Calculated properties

When C6H4Br2O2Se (space group Pc, #7) (at a pressure of 2 GPa) is calculated with r²SCAN+D3(BJ)-ATM (remark: doubtful), the hole eff. mass (directional harmonic avg.) is 3.849 m_0.